Calculated properties

| Formula | Space group | Case | Method | Mean density of states in a window of roughly ±0.2 eV centred on EF [states/eV per atom] |
|---|---|---|---|---|
| tetragonal Ag2NiSn | P4/nmm | (1 0 0) slab, 4.2 Å film | DFT (PBEsol) | 0.578 |